We ran rev-vdW-DF2//r2SCAN+rVV10 on atomic F adsorbed on bare hexagonal La2O3(0001) (coverage 0.83 per nm²) (remark: not checked against measurements) and found that its adsorption energy (negative if bound) is -3.12 eV and its binding energy relative to ½ F₂ (negative = more stable than ½ F₂) is -1.95 eV.
We ran r2SCAN+rVV10 on TiCl₄ on clean Re(0001) (coverage 0.95 per nm², intact) (remark: this method missed its lab check) and found that its adsorption energy (negative if bound) is -3.16 eV.
We ran vdW-DF2 on NH₃ on clean Ru(101̄0) (coverage 1.09 per nm², intact) (remark: the same calculation in r2SCAN+rVV10 missed its lab check) and found that its adsorption energy (negative if bound) is -0.99 eV.
When atomic F adsorbed on fluorinated β-Ga2O3(010), with 2.9 terminal F and 8.7 bridging F per nm² (coverage 0.73 per nm²) is calculated with r2SCAN+rVV10 (remark: not checked against measurements; the surface is metastable, as it has a lower form; a bond of the surface opens), the adsorption energy (negative if bound) is -1.66 eV and the binding energy relative to ½ F₂ (negative = more stable than ½ F₂) is -0.80 eV.
We ran ωB97M-V//r2SCAN+rVV10 on NH₃ on a clean germanium (100) surface, p(2×2) reconstruction with asymmetric (buckled) dimers (coverage 0.78 per nm², intact) (remark: the same calculation in r2SCAN+rVV10 missed its lab check) and found that its adsorption energy (negative if bound) is -1.27 eV.
When GaEt3 adsorbed on β-Si3N4(0001) with 6.0 OH and 6.0 NH per nm² (coverage 0.67 per nm², intact) is calculated with rev-vdW-DF2//r2SCAN+rVV10 (remark: not checked against measurements; the surface is metastable, as it has a lower form), the adsorption energy (negative if bound) is -0.71 eV.
We ran rev-vdW-DF2//r2SCAN+rVV10 on Pt(MeCp)Me3 adsorbed on amorphous HfO2 with 6.7 OH per nm² (coverage 0.84 per nm², intact) (remark: not checked against measurements; one small patch, and a learned potential made the glass) and found that its adsorption energy (negative if bound) is -0.86 eV.
When BCl2 adsorbed on hydroxylated α-Al2O3(0001), with 15.3 bridging OH per nm² (coverage 0.73 per nm², intact) is calculated with rev-vdW-DF2//r2SCAN+rVV10 (remark: not checked against measurements), the adsorption energy (negative if bound) is -1.64 eV.
When CH₃NCCH₂ adsorption on Ru/Si-terminated CsCl-type RuSi(110) is calculated with RPBE//rev-vdW-DF2 (remark: the same calculation in rev-vdW-DF2 missed its lab check), the adsorption energy E_ads (negative = bound) is -0.51 eV and the E_f [CH₄(g)/NH₃(g)/H₂(g) reference] is 4.86 eV.
We ran r2SCAN+rVV10 on MgCp2 adsorbed on bare bixbyite Y2O3(111) (coverage 0.52 per nm², intact) (remark: not checked against measurements; partly dissociated, with a bond stretched by over 18%) and found that its adsorption energy (negative if bound) is -2.27 eV.
When SnCl₄ on an a-SiO₂ surface with an OH density of 4.1 nm⁻² (coverage 0.69 per nm², intact) is calculated with r2SCAN+rVV10 (remark: this method missed its lab check; one small patch, and a learned potential made the glass; the surface is metastable, as it has a lower form), the adsorption energy (negative if bound) is -0.70 eV.
We ran RPBE//rev-vdW-DF2 on AlHBr₂/Al₃Ta(110) (Al-terminated) (remark: the same calculation in rev-vdW-DF2 missed its lab check) and found that its adsorption energy E_ads (negative = bound) is -1.60 eV and its formation energy with Al(s), HBr(g) and H₂(g) as reference states is -3.23 eV.
When benzene adsorbed on bare NiAl(110) (coverage 1.08 per nm², intact) is calculated with r2SCAN+rVV10 (remark: this method missed its lab check), the adsorption energy (negative if bound) is -0.52 eV.
We ran vdW-DF2 on OsCp2 adsorbed on bare Cu(111) (coverage 1.14 per nm², intact) (remark: the same calculation in r2SCAN+rVV10 missed its lab check) and found that its adsorption energy (negative if bound) is -0.46 eV.
When ZrCl4 adsorbed on Si(100)-(2×1), with one OH and one H on each dimer, and every OH on the same side of the row (coverage 0.85 per nm², intact) is calculated with rev-vdW-DF2//r2SCAN+rVV10 (remark: not checked against measurements), the adsorption energy (negative if bound) is -1.06 eV.
When NF₃ on the wurtzite ZnO(101̄0) facet, hydroxylated with 3.0 terminal and 3.0 bridging OH per nm² and carrying 3.0 H₂O per nm² (coverage 0.75 per nm², intact) is calculated with HSE06-D3//r2SCAN+rVV10 (remark: not checked against measurements; at best metastable, as a reacted form is lower in r2SCAN+rVV10), the adsorption energy (negative if bound) is -0.15 eV.